Calculated properties

magnesium zinc nitride Mg2ZnN2 in #12 by DFT-PBEsol → formation energy -0.5 eV per atom
Li6NCl3 in #164 by DFT-HSE06 → formation energy -1.3 eV per atom
TiPd2Zn in I4/mmm by DFT-r2SCAN → formation energy -0.6 eV per atom
BiSbS2Br2 in #2 by rVV10 → formation energy -0.7 eV per atom
potassium barium phosphide KBaP in #216 by DFT-r2SCAN → formation energy -0.9 eV per atom
Y3Sc2Ga2N7 in I4/mmm by DFT-HSE06 → formation energy -1.3 eV per atom
RhCu in I41/amd by DFT-r2SCAN → formation energy 0.1 eV per atom
Ga2AlAs2Sb5 in #160 by SCAN+rVV10 → formation energy 0.1 eV per atom
InAl3NSb3 in #160 by DFT-HSE06 → formation energy -0.1 eV per atom
barium lutetium oxide Ba3Lu4O9 in #146 by r2SCAN+D3(BJ) → formation energy -3.5 eV per atom
InSbSe3 in #36 by PET-OMat-S+D3(BJ) (machine-learned potential) → formation energy -0.4 eV per atom
intermetallic MgAgCu2 in #119 by LDA+SOC (remark: doubtful: it includes the strain energy of another functional's geometry) → formation energy 0.0 eV per atom
calcium platinum selenide Ca2PtSe in #123 by RPA@r2SCAN → formation energy -1.4 eV per atom
ordered WSe0.5S0.5Te in #1 by SCAN (remark: doubtful: it includes the strain energy of another functional's geometry) → formation energy -0.3 eV per atom
YScSe2O6F2 in #6 by SevenNet-0 (machine-learned potential) → formation energy -2.4 eV per atom
intermetallic Sc3NiAu2 in #123 by DFT-r2SCAN → formation energy -0.7 eV per atom
lithium beryllium phosphide LiBeP in #216 by DFT (LDA) → formation energy -0.5 eV per atom
yttrium nickel boride YNi2B2 in #15 by DFT-r2SCAN → formation energy -0.6 eV per atom
Ga4NPAs2 in #6 by DFT-PBEsol → formation energy -0.2 eV per atom
intermetallic YMgAl in #189 by LAK → formation energy -0.2 eV per atom
Li8PoTe3 in #221 by DFT-PBEsol → formation energy -1.0 eV per atom
HgPb3S3Se in #160 by DFT-r2SCAN → formation energy -0.5 eV per atom
intermetallic Rh3Ga in #221 by vdW-DF2 → formation energy -0.1 eV per atom
CaLa2SiO6 in #148 by DFT-PBEsol → formation energy -3.2 eV per atom